Calculated properties

With LDA, we obtain for Pb$_2$BiLiO$_6$ in P4/mmm, No. 123 (remark: doubtful) a density of electronic states g(E) within roughly 0.2 eV on either side of the Fermi level of 0.092 states/eV per atom.
With LDA, we obtain for indium monotelluride-II (at 2 GPa) a density of electronic states g(E) within roughly 0.2 eV on either side of the Fermi level of 0.418 states/eV per atom and an average v$_F$ of 11.03 10⁵ m/s.
Calculations on HfMoS4 in Pm (+2% biaxial strain in the (001) plane) with PBE yield a density of electronic states g(E) within roughly 0.2 eV on either side of the Fermi level of 0.562 states/eV per atom.
Calculations on hcp ruthenium with PBE yield a density of electronic states g(E) within roughly 0.2 eV on either side of the Fermi level of 0.770 states/eV per atom, an average v$_F$ of 7.001 10⁵ m/s, a Voigt–Reuss–Hill shear modulus of 191.8 GPa, a Young's modulus (Voigt–Reuss–Hill average) of 478.2 GPa, an elastic stiffness constant C$_{11}$ of 562.7 GPa and an elastic stiffness constant C$_{12}$ of 187.4 GPa. As measured, Ru (P63/mmc) has a shear modulus of 172.6 GPa, a Young's modulus of 422 GPa (annealed), a C11 of 562.6 GPa (hcp, single crystal, 298 K, adiabatic) and a C12 of 187.8 GPa (hcp, single crystal, 298 K, adiabatic).
Calculations on Ga$_2$Ti$_2$YSb in P4mm, No. 99 (at 2 GPa) with r²SCAN yield a density of electronic states g(E) within roughly 0.2 eV on either side of the Fermi level of 0.609 states/eV per atom.
Calculations on In$_2$O$_2$Te in I4/mmm, No. 139 (on the lattice of Bi2O2Te) with PBE yield a density of electronic states g(E) within roughly 0.2 eV on either side of the Fermi level of 0.466 states/eV per atom.
Calculations on Hf4CN3 in Cmmm (+3% uniaxial strain along [100]) with PBEsol yield a density of electronic states g(E) within roughly 0.2 eV on either side of the Fermi level of 0.251 states/eV per atom, an elastic strain energy of 13.52 meV/atom and a tension-positive uniaxial stress of 12.21 GPa.
Calculations on GaAgOSe in Pm, No. 6 with PBE yield a density of electronic states g(E) within roughly 0.2 eV on either side of the Fermi level of 0.195 states/eV per atom.